Computed values

Q: What does r²SCAN+rVV10 give for molybdenum incorporated on the boron sublattice in h-BN (P63/mmc)?
A: The nearest-neighbor Mo-N distance (charge state +2) is 1.85 Å, the distance of the Mo atom from the lattice site, charge +2 is 1.10 Å, the nearest-neighbor Mo-N distance (charge state +1) is 1.90 Å, the distance of the Mo atom from the lattice site, charge +1 is 1.21 Å, the nearest-neighbor Mo-N distance (charge state -1) is 1.96 Å and the distance of the Mo atom from the lattice site, charge -1 is 1.45 Å.

Task: estimate the r²SCAN result for Mo on Ga's site in GaAl7N8 (Cm) (an ordered alloy).
Answer: nearest-neighbor Mo-N distance (charge state -1) 2.08 Å, distance of the Mo atom from the lattice site, charge -1 0.17 Å, nearest-neighbor Mo-N distance (charge state -2) 2.15 Å and distance of the Mo atom from the lattice site, charge -2 0.20 Å